First-principles data

Compound, Symmetry, Method, B_0 [GPa], experimental value
tetragonal LaAu2Ge2, I4/mmm, DFT (r2SCAN), 100, -
orthorhombic WRe2B, Cmcm, DFT (r2SCAN), 378, -
tetragonal CaNi4P3, P4/mmm, DFT (r2SCAN), 146, -
monoclinic Ba2Ca(BO3)2, C2/m, r2SCAN+rVV10, 92, -
monoclinic VReO6, Pc, r2SCAN+rVV10, 49, -
Tl2Ti(BO3)2, R-3m, r2SCAN+rVV10, 69, -
orthorhombic Y2NiPt, Amm2, DFT (r2SCAN), 95, -
cubic VFe2Co, Fm-3m, DFT (r2SCAN), 164, -
1T-LiTiS2, P-3m1, DFT-PBE, 67, -
rhombohedral LaNi2Zn, R-3m, DFT-PBE, 97, -
monoclinic Sc2V3C5, C2/m, DFT-PBE, 225, -
Ni2AuSn4, R-3m, DFT (r2SCAN), 101, -
tetragonal Be2B3, I-4, DFT-PBE, 203, -
tetragonal TaBe2B2, I4/mmm, DFT (r2SCAN), 230, -
orthorhombic CsTiNbO5, Pnma, r2SCAN+rVV10, 81, -
Ruddlesden-Popper SrLa2Al2O7, I4/mmm, DFT (r2SCAN), 177, bulk modulus = 137 GPa